First-principles data

According to rev-vdW-DF2//r2SCAN+rVV10, CoCp2 adsorbed on α-cristobalite SiO2(101) with 4.9 F per nm² (associative (non-dissociative) adsorption at 0.61 nm⁻²) (remark: not checked against measurements) has an adsorption energy, defined as E(adsorbate/surface) − E(surface) − E(free adsorbate) of -0.37 eV.

According to RPBE//rev-vdW-DF2, the reaction Ti(CH3)2Cp2* → Ti(CH3)2(Cp)* + (Cp)* on N/Ti-terminated TiN(100) (remark: DFT didn't follow the whole path) has an ETS − E(gas-phase reactant) of 1.83 eV.

At the rev-vdW-DF2 level, the band of the symmetric C-H stretch of CH3 bonded to Al (one mode per cell) at the reacting site after the step AlMe2* → AlMe* + Me* (earlier: AlMe3 monomer dissociates at its bond to Me) on adsorbate-free amorphous InGaZnO4 (computational cell 1.2 nm² in area) (remark: not checked against measurements; one small patch, and a learned potential made the glass; the product may have lower forms) shows an absolute IR intensity A per cell (E-field perpendicular to the surface) of 0.7 km/mol.

At the HSE06 ΔSCF on r2SCAN+rVV10 geometries level, a Cl atom (bonded to Si of the surface; one of 2 alike) of reacted AlCl3 (split into AlCl (on N) and 2 × Cl (on Si)) on bare β-Si3N4(10-10) (coverage 0.76 per nm²) (remark: its lab check passed, but had no case like this; other products may be lower) shows a BE(Cl 2p3/2) relative to E_vac of the surface prior to adsorption (single-line experimental calibration) of 205.47 eV.

At the PBEsol ΔSCF on r2SCAN+rVV10 geometries level, a C atom (bonded to H and 2 C, and to Si of the surface; one of 2 alike) of intact adsorbed phenol on p(2×2) asymmetric-dimer reconstruction of clean Si(100) (adsorbed at an areal density of 0.85/nm²) (remark: not checked against measurements) shows a core-level C 1s binding-energy shift (relative to C bonded to H and 2 C in gaseous phenol, a mean over 2 such atoms) of -0.88 eV.

According to r2SCAN on HSE06 geometries, a chlorine-on-oxygen substitution next to a calcium-on-gallium substitution in β-Ga2O3 (charge +1, spin 1/2, on the O site with 3 Ga at a mean 1.91 Å and the Ga site with 6 O at a mean 2.00 Å, about C1 symmetry, nucleus: Ga with 4 O at 1.83 to 1.87 Å, 4.32 Å from the atom with the most spin) (remark: the isotropic part lacks core polarization; in a test radical the isotropic part was over 25% off the all-electron value) has an A_iso(⁶⁹Ga) of -10.6 MHz and a dipolar hyperfine coupling T(⁶⁹Ga) (A∥ = A_iso + 2T) of 1.51 MHz.

At the GGA-PBEsol level, GB diffusion of Si in the Σ5 (210)[001] symmetric tilt GB of fcc Al (remark: the same calculation in r2SCAN missed its lab check) shows a Q = E_f + Em along [001] (E_f = 0 if no defect must form) of 0.50 eV, a Q = E_f + Em along [1-20] (E_f = 0 if no defect must form) of 0.90 eV, an activation energy in the easiest direction minus the bulk value of -0.78 eV and an activation energy in the easiest direction minus the bulk value, plus the segregation energy of -1.08 eV.

At the LAK on r2SCAN geometries level, β-Ga2O3 (C2/m) with V on 8.33% of the Ga sites (3.2×10²¹ cm⁻³) (periodic array of neutral dopants, site beside 6 O, at the undoped r2SCAN lattice, no spin-orbit coupling) (remark: not checked against measurements) shows a second-lowest majority-spin V d conduction-band level, mean energy above the VBM of 5.93 eV, a lowest energy of the second-lowest majority-spin V d-like level lying in the conduction band, measured from the valence-band maximum of 5.16 eV, an upper band edge of the 2nd-lowest V d level (majority spin) in the CB above the VB edge of 6.78 eV, a vanadium (V) d level filling, second-lowest majority-spin level in the conduction band of 0.0 % and a V site projection of the second-lowest spin-majority V d-derived conduction-band state of 62 %.